Simulation summary

Calculations on vacancy-trapped hydrogen in W (space group Pm-3n) (the lowest of the inequivalent W sites, H next to 4 W) with RPBE on rescaled r2SCAN geometries yield a binding energy of interstitial hydrogen to the vacancy excluding ZPE (positive for attraction) of 0.87 eV and a trapping energy of interstitial hydrogen at the vacancy (positive if trapping is favourable, including r2SCAN zero-point energy) of 0.96 eV.
With transition-state theory on HSE06-D3(BJ)//r2SCAN+rVV10, we obtain for the reaction O-H* + RuO4 → O-RuO3(OH)* at a full inhibitor layer of CF3COOH (bound by CF3COOH + OH* → C2O2F3* + H2O; 3.4 per nm²) on amorphous SiO2 with 4.1 OH per nm² (1.45 nm² cell, gas at 10 Pa) (remark: not checked against measurements; one patch of a glass that a learned potential made; the slab has a lower form; with estimated vibrations) an Arrhenius activation energy E_a with the adsorbed state as initial state, T = 250 °C of 1.95 eV, a log10 of the first-order rate constant for reaction of the adsorbed species, in s⁻¹, at 250 °C of -7.6, a log10(k_rev/s⁻¹) at 250 °C of 12.5 and a log10 of the gross forward rate per site in s⁻¹ at 250 °C, not corrected for the reverse reaction of -16.0.
Calculations on atomic fluorine occupying a subsurface interstice of nickel/silicon-terminated NiSi(111) (axes b < a < c, the most weakly bound atom of an adsorbed layer of 5.2 F atoms/nm² (4 per cell), with the others left on the surface, most stable site up to 2.15 Å deep) with rev-vdW-DF2 (remark: this method missed its lab check on pure metals; metastable, as a structure with another adatom moved lies lower) yield a relative energy vs. surface F of 3.94 eV.
With one-shot HSE06 on r2SCAN+rVV10 orbitals and geometries, we obtain for an m-ZrO2 (100) slab in vacuum (P21/c, 12 cation layers) (bare) (remark: this method missed its lab check; the k-mesh can miss a band edge) a mean bulk-based ionization potential (IP) of the top and bottom surfaces of 8.50 eV.
With RPBE ΔSCF on r2SCAN+rVV10 geometries, we obtain for a C atom (bonded to O and Ni, and to Ni of the surface; one of 2 alike) of intact adsorbed Ni(CO)4 on pristine NiAl (110) facet (coverage 1.08 per nm²) (remark: not checked against measurements; partly dissociated, with a bond stretched by over 18%; at best metastable, as a reacted form is lower) a carbon 1s binding energy plus the work function of the adsorbate-free surface, relative to the 1s binding energy of carbon bonded to oxygen and nickel in Ni(CO)4 vapor of -3.10 eV.
With PBEsol ΔSCF on r2SCAN+rVV10 geometries, we obtain for a surface Al atom (bonded to 3 O, and to C of the adsorbate; 0.3 Å above the adsorbate-free surface's top heavy atom) beside reacted AlMe2(OiPr) (split into C4H10AlO (on Al and O) and CH3 (on Al)) on bare α-Al2O3(0001) (coverage 0.73 per nm²) (remark: its lab check passed, but had no case like this; other products may be lower) an Al 2p3/2 chemical shift referenced to the substrate's own Al 2p3/2 line of 0.64 eV.
With B3LYP-D4/C-PCM, we obtain for the third transition state in the aqueous cleavage of the Ge-Ge bond of Ge(GeH3)(OH)2-GeH3 (a cluster model of germanium) by NH2O⁻ (3 further explicit waters, etchant at 1 mol/L, associative path; at this point: H transfer) a length of the Ge–Ge bond to the leaving group of 4.114 Å and a magnitude of the unstable-mode frequency of 1384 cm⁻¹.
Calculations on adsorbed SiCl2F2 on Si-terminated NiSi2(111) with r2SCAN+rVV10//rev-vdW-DF2 (remark: the same calculation in rev-vdW-DF2 missed its lab check on binding energies) yield a harmonic ΔG_ads at 200 °C, 10 Pa of 0.86 eV, a harmonic ΔG_ads at 300 °C, 10 Pa of 1.09 eV and a harmonic ΔG_ads at 400 °C, 10 Pa of 1.32 eV.
With PBEsol, we obtain for Sc on Si's site paired with one Si vacancy in ScSi (space group Cmcm) (remark: not checked against measurements) a complex binding energy (positive means attraction) for Si vacancy and Sc on Si's site of 1.26 eV.
Calculations on interstitial Re in diamond cubic Si (space group Fd-3m) (charge 0, spin 1/2, about D2 symmetry, nucleus: Si with 4 Si at 2.36 Å, 6.08 Å from the atom with the most spin, mean of 8 alike) with PBEsol on HSE06 geometries (remark: not a gapped ground state in this method; sensitive to the k-mesh) yield a Voronoi atomic spin population ρ of 0.006 electrons.
With r²SCAN, we obtain for an In atom (with a share of the trapped electrons; neighbours O at 2.07, 2.14 and 2.15 Å; nearest metal In at 2.87 Å; 1.81 Å from the defect) at an O vacancy (charge 0; the missing O was bonded to 4 In; nearest metals In at 1.8 Å, In at 2.2 Å, In at 2.3 Å, In at 2.4 Å and Ga at 3.6 Å) in amorphous In-Ga-O with In:Ga = 3:1 (remark: such values missed their lab check, which had only other elements; a learned potential made the glass) a QCC C_Q for In-115 of 244 MHz and a quadrupolar asymmetry parameter η_Q of 0.08.
Calculations on Sb on Ce's site in ceria (CeO2) (space group Fm-3m) with r2SCAN with HSE06 band edges (remark: a further charge may be stable; this method missed its lab check) yield a stable dopant charge state q (the only one) of 1 e.